Simulation summary

We ran Boltzmann equation in PET-MAD, on a structure that the potential relaxed and DFT didn't on KBa₃Ga₇Ge₁₆ [P4̄3n] (temperature: 300) and found that its average phonon linewidth-to-frequency ratio at 300 K from the Boltzmann transport equation with a machine-learned interatomic potential is 8.44 %.

When Cs₂Cd₃Te₄ [Ibam] (temperature: 300) is calculated with Boltzmann equation in PET-MAD, on a structure that the potential relaxed and DFT didn't, the average phonon linewidth-to-frequency ratio at 300 K from the Boltzmann transport equation with a machine-learned interatomic potential is 4.72 %.

We ran Boltzmann equation in PET-MAD, on a structure that the potential relaxed and DFT didn't on KNaMgBr₂Cl₂ [Pnma] (temperature: 300) and found that its average phonon linewidth-to-frequency ratio at 300 K from the Boltzmann transport equation with a machine-learned interatomic potential is 9.08 %.

When GeIr₂Te₃ [P2₁] (temperature: 300) is calculated with Boltzmann equation in PET-MAD, on a structure that the potential relaxed and DFT didn't, the average phonon linewidth-to-frequency ratio at 300 K from the Boltzmann transport equation with a machine-learned interatomic potential is 0.27 %, the coherence (tunnelling) conductivity normalised to total κL at 300 K (BTE, MLIP force constants) is 0.45 %, the proportion of heat-carrying phonon scattering due to 4-phonon interactions at 300 K (Peierls-Boltzmann equation, machine-learning force field) is 2.4 % and the MLIP-BTE mean free path Λ50 at 50% thermal conductivity accumulation at 300 K is 90.1 nm.